Within PET-MAD-S 1.6 (machine-learned potential), Ba₄Pt (Pm3̄m) (-0.75% biaxial strain in the (001) plane) is found to have a strain energy per atom of 0.730 meV atom⁻¹ and a mean in-plane normal stress in the tension-positive convention of -0.302 GPa.

chalcopyrite CuInTe₂ (+2% biaxial strain in the (001) plane, other dimensions held) was studied in r2SCAN, where its strain energy per atom equals 7.367 meV atom⁻¹ and its mean in-plane normal stress in the tension-positive convention equals 1.951 GPa.

Within MACE-MPA-0 (machine-learned potential), Pb3STeSe (C2/m) (+1.2% biaxial strain in the (100) plane) is found to have a strain energy per atom of 1.397 meV atom⁻¹ and a mean in-plane normal stress in the tension-positive convention of 0.589 GPa.

Within PBEsol, 3R-ScCuO₂ (+3% biaxial strain in the (11-20) plane) is found to have a strain energy per atom of 22.32 meV atom⁻¹ and a mean in-plane normal stress in the tension-positive convention of 9.393 GPa.

Within HSE06, Mn₃Sn₂ (Pnma) (+3.6% shear strain between [100] and [010]) (remark: doubtful) is found to have a strain energy per atom of 3.069 meV atom⁻¹ and a shear stress of 1.343 GPa.

AgCu₂Al (Pm) (+2.4% uniaxial strain along [010], other dimensions held) was studied in EAM (force field), where its strain energy per atom equals 4.448 meV atom⁻¹ and its stress along the uniaxial loading direction (positive for tension) equals 3.946 GPa.

Within PET-MAD-S 1.6 (machine-learned potential), Mg₂Cd₅Te₇ (R3m) (+2.25% biaxial strain in the (0001) plane) is found to have a strain energy per atom of 6.608 meV atom⁻¹ and a mean in-plane normal stress in the tension-positive convention of 1.387 GPa.

CV2 (P-3m1) (+1.2% uniaxial strain along [0001]) was studied in GFN1-xTB (tight binding), where its strain energy per atom equals 1.703 meV atom⁻¹ and its stress along the uniaxial loading direction (positive for tension) equals 2.084 GPa.

Ni₃AuCu₂Sn₂ (Amm2) (+1% uniaxial strain along [001]) was studied in SevenNet-l3i5 (machine-learned potential), where its strain energy per atom equals 0.328 meV atom⁻¹ and its stress along the uniaxial loading direction (positive for tension) equals 0.724 GPa.

HfSnS₄ (C2/m) (+3% biaxial strain in the (100) plane) was studied in r2SCAN+D3(BJ), where its strain energy per atom equals 18.91 meV atom⁻¹ and its mean in-plane normal stress in the tension-positive convention equals 4.300 GPa.

Within SevenNet-0 (machine-learned potential), plattnerite (PbO₂) (+4.5% shear strain between [001] and [110]) is found to have a strain energy per atom of 3.717 meV atom⁻¹ and a shear stress of 1.804 GPa.

Within rev-vdW-DF2, SbAlCl₆ (C2/m) (+1% biaxial strain in the (010) plane, other dimensions held) is found to have a strain energy per atom of 0.021 meV atom⁻¹ and a mean in-plane normal stress in the tension-positive convention of 0.181 GPa.

L12 VPd₃ (+4.5% uniaxial strain along [001], other dimensions held) was studied in MEAM (force field), where its strain energy per atom equals 22.54 meV atom⁻¹ and its stress along the uniaxial loading direction (positive for tension) equals 10.55 GPa.

Within PET-OMat-S (machine-learned potential), ZrMn₂Pd₉ (P4/mmm) (+1.2% uniaxial strain along [100]) is found to have a strain energy per atom of 0.658 meV atom⁻¹ and a stress along the uniaxial loading direction (positive for tension) of 1.153 GPa.

Sr₂AuAsO₆ (C2/m) (+1.5% biaxial strain in the (010) plane, other dimensions held) was studied in r2SCAN (remark: doubtful: two programs disagree under PBEsol), where its strain energy per atom equals 4.766 meV atom⁻¹.

WRu₂Ni₃Al₄ (P4mm) (+2% uniaxial strain along [110]) was studied in PBEsol (remark: doubtful), where its strain energy per atom equals 3.937 meV atom⁻¹.

Within r2SCAN, R-Nb2O5 (C2/m) (+2.4% uniaxial strain along [001]) is found to have a strain energy per atom of 4.162 meV atom⁻¹ and a stress along the uniaxial loading direction (positive for tension) of 3.938 GPa.

Mo₅Ni₄ (I4/mmm) (+2% uniaxial strain along [110]) was studied in PET-OMat-S (machine-learned potential), where its strain energy per atom equals 2.045 meV atom⁻¹ and its stress along the uniaxial loading direction (positive for tension) equals 2.459 GPa.

Within GFN1-xTB (tight binding), Pt7Ge (Fm-3m) (+2% uniaxial strain along [110]) is found to have a strain energy per atom of -1.625 meV atom⁻¹ and a stress along the uniaxial loading direction (positive for tension) of -0.919 GPa.

Cd₇HgS₇Se (R3m) (-1% uniaxial strain along [0001]) was studied in PBEsol, where its strain energy per atom equals 0.607 meV atom⁻¹ and its stress along the uniaxial loading direction (positive for tension) equals -0.660 GPa.

Within PET-OMAD-S (machine-learned potential), Pb₃SnMgTe₅ (R3m) (-3% uniaxial strain along [11-20]) is found to have a strain energy per atom of 3.268 meV atom⁻¹ and a stress along the uniaxial loading direction (positive for tension) of -1.098 GPa.

Cs₂U₂O₇ (C2/m) (+1.5% biaxial strain in the (001) plane) was studied in r2SCAN+D3(BJ), where its strain energy per atom equals 5.276 meV atom⁻¹ and its mean in-plane normal stress in the tension-positive convention equals 2.787 GPa.

Within SevenNet-0 (machine-learned potential), Ta₇Mo (P4/mmm) (-1% biaxial strain in the (001) plane) is found to have a strain energy per atom of 1.552 meV atom⁻¹ and a mean in-plane normal stress in the tension-positive convention of -1.371 GPa.

Within r2SCAN, NaLa2TaO6 (P21/c) (-1% biaxial strain in the (001) plane) is found to have a strain energy per atom of 1.950 meV atom⁻¹ and a mean in-plane normal stress in the tension-positive convention of -2.127 GPa.